First-principles data

[r2SCAN] orthorhombic Pb4LiRb3 (space group Cmcm): mean atoms-in-molecules (AIM) charge on Rb = 0.73 e, mean atoms-in-molecules (AIM) charge on Li = 0.86 e, mean atoms-in-molecules (AIM) charge on Pb = -0.76 e